## a-InGaZnO4, O atom (bonded to 2 In, 1 Ga and 1 Zn; 3.55 Å from the defect) at an O vacancy holding one H (charge +1; as H on metal; the missing O was bonded to 1 In and 3 Ga; nearest metals Ga at 2.0 Å, Ga at 2.3 Å, Ga at 2.4 Å, In at 2.5 Å and Ga at 3.7 Å)
r²SCAN results
remark: not checked against measurements; a learned potential made the glass; without the cell's charged background, about 0.2 eV higher per unit of positive charge; with the core hole its sign may differ
initial-state O 1s binding-energy shift (relative to its element's mean in the defect-free film): -0.22 eV
initial-state O 1s binding-energy shift (relative to the same atom without the defect): 0.12 eV